DFT results

* a Ga dangling bond (backed by three N) with added F near the interface of Si3N4 on the polar faces of Al0.25Ga0.75N, 0.6 Å into the Al0.25Ga0.75N from interface 1, the metal face, (0001), of Al0.25Ga0.75N against Si3N4: r2SCAN (remark: one site in one model; the defect moves or rebonds away from this site; the site was built around H, so may be tight; a lower structure may be missing; the passivant also bonds to other atoms; not checked against measurements) binding energy (positive if bound) relative to a free F atom (Fermi level at the CBM of Al0.25Ga0.75N) 5.28 eV
* nitrogen dangling bond with three Ga neighbours plus an added F atom, near the interface of an Al2SiO5 on GaN(0001) stack, 1.2 Å into the GaN from interface 2, the N face, (000-1), of GaN against Al2SiO5: HISS (remark: one site in one model; the site was built around H, so may be tight; a lower structure may be missing; the passivant doesn't stay bonded at the defect; the defect moves or rebonds away from this site; its depth differs with its charge; not checked against measurements) binding energy (positive if bound) relative to a free F atom (charge -1 before and after) 3.56 eV, binding energy (positive if bound) relative to a free F atom (Fermi level at mid-gap of GaN) 3.49 eV, binding energy (positive if bound) relative to a free F atom (Fermi level at the CBM of GaN) 4.99 eV
* O vacancy with added F near the amorphous SiO2/amorphous InGaZnO4 interface, 5.6 Å into the amorphous SiO2 from interface 1: HSE06 (remark: one site in one model; a lower state of another sort isn't counted; not checked against measurements) binding energy (positive if bound) relative to a free F atom (Fermi level at the VBM of amorphous InGaZnO4) 3.47 eV, binding energy (positive if bound) relative to a free F atom (Fermi level at mid-gap of amorphous InGaZnO4) 4.79 eV, binding energy (positive if bound) relative to a free F atom (Fermi level at the CBM of amorphous InGaZnO4) 6.10 eV